First-principles data

Task: estimate the PET-OMat-S (machine-learned potential) result for La₂SbSe (space group P4/mmm).
Answer: E_f -1.6 eV/atom

Q: What does GFN1-xTB (tight binding) give for BAl₃P₃As (space group Pmm2)?
A: The K0 is 84 GPa.

Task: estimate the PET-OMat-S (machine-learned potential) result for In₆NP₄As (space group P3m1) (pressure: 1 GPa).
Answer: frequency of the lowest Γ-point optical mode (negative values denote imaginary frequencies) 29.92 cm⁻¹

Task: estimate the r2SCAN meta-GGA result for Hf₃TiCN₃ (space group I4mm).
Answer: volume per atom 11 Å³/atom

Task: estimate the DFT (PBEsol) result for AgAl₇ (space group C2/m) (at the lattice parameters of CuAl₇).
Answer: DOS within ~0.2 eV of EF 0.366 states/eV per atom

Q: What does MACE-MPA-0 (machine-learned potential) give for InRh₂Si (space group P4/mmm)?
A: The K0 is 165 GPa.

Task: estimate the DFT (PBEsol) result for V2C (space group R-3m) (on the lattice of Mo2C).
Answer: frequency of the lowest Γ-point optical mode (negative values denote imaginary frequencies) 226.2 cm⁻¹

Q: What does r2SCAN meta-GGA give for ordered Mg₀.₂₅Hg₀.₂₅Zn₀.₅Te (space group R3m)?
A: The E_f is -0.6 eV/atom.

Q: What does PBEsol+SOC give for Co₄Al₃Ge (space group P4/mmm) (ε_biax = -2% in the (001) plane)?
A: The DOS within ~0.2 eV of EF is 0.517 states/eV per atom, the maximum site-projected spin moment is 0.487 μ_B and the maximum absolute site-resolved orbital moment m_orb is 0.015 μ_B.

Q: What does optB86b-vdW give for FeCu₂Ga₄ (space group I4/mmm)?
A: The DOS within ~0.2 eV of EF is 0.463 states/eV per atom.

Q: What does r2SCAN meta-GGA give for ScAgZn₂ (space group F4̄3m)?
A: The a is 6.425 Å, the calculated density is 7.102 g/cm³ and the mean nearest-neighbour distance is 2.782 Å.

Q: What does PET-OMat-S (machine-learned potential) give for Sc2Ni2Sn (space group Immm)?
A: The K0 is 105 GPa.

Q: What does DFT (PBEsol) give for CsNaS (space group P-6m2)?
A: The frequency of the lowest Γ-point optical mode (negative values denote imaginary frequencies) is 69.65 cm⁻¹, the κl,avg (300 K) is 1.112 W/(m K), the κph(300 K) perpendicular to the c axis is 1.323 W/(m K), the lattice thermal conductivity in the c direction at room temperature is 0.689 W/(m K), the lattice thermal conductivity (κxx + κyy + κzz)/3 at room temperature with one isotope per element is 1.113 W/(m K) and the average electronic part of the relative permittivity is 3.916.

Q: What does DFT (PBEsol) give for MgY₂Rh₂ (space group Immm)?
A: The volume per atom is 20 Å³/atom.

Q: What does SevenNet-l3i5+D3(BJ) (machine-learned potential) give for ordered LaI₂.₅Br₀.₅ (space group Amm2)?
A: The E_f is -1.9 eV/atom.

Q: What does HLE17 give for MgAg₂SnSSe₃ (space group Cm)?
A: The electron effective mass m* is 0.21 m₀.